Simulation summary

| Compound | Symmetry | Method | Remark | Formation energy [eV/atom] |
|---|---|---|---|---|
| ScSeS | P-1 | SevenNet-l3i5 (machine-learned potential) | - | -1.48 |
| BaBiI6Li | P312 | AM05 | doubtful: it includes the strain energy of another functional's geometry | -1.13 |
| Mo10NbTaW4 | P4/mmm | PET-OMAD-S (machine-learned potential) | - | -0.05 |
| Fe12GaGe3 | Imm2 | PET-OMat-S (machine-learned potential) | - | -0.10 |
| MgZrO3 | R-3 | r2SCAN meta-GGA | - | -3.37 |
| BaNi2O6Sr | P-6m2 | DFT (PBEsol) | - | -1.76 |
| Al2Co3Ti5 | P4/mmm | r2SCAN meta-GGA | - | -0.41 |
| NaLi2CrO4 | I-42m | r2SCAN meta-GGA | - | -2.14 |
| ScHf2Si2 | P4/mbm | DFT (PBEsol) | - | -0.81 |
| Ga4AlIn3As4Sb4 | Cm | vdW-DF-C09 | doubtful: it includes the strain energy of another functional's geometry | 0.01 |
| PtTi2Zr3 | Cmmm | MS-B86bl | doubtful: it includes the strain energy of another functional's geometry | -0.34 |
| Al4As2NP | I-42m | HSE06 hybrid DFT | - | -0.72 |